Task: estimate the r²SCAN+rVV10 result for the monoclinic RuFeP₄ (110) surface [P2/m] (12.2 Å film).
Answer: surface energy per unit area 1.91 J m-2